r2SCAN run on tetragonal In2Au5Ag (No. 139) (remark: doubtful: the cell and its end members may not have kept one structure) finished: mixing energy relative to Ag3In and Au3In in the Pm-3m structure = -24.67 meV/atom
PBEsol run on tetragonal InAuAg2 (No. 123) (remark: doubtful: the cell and its end members may not have kept one structure) finished: mixing energy relative to Ag3In and Au3In in the Pm-3m structure = -37.76 meV/atom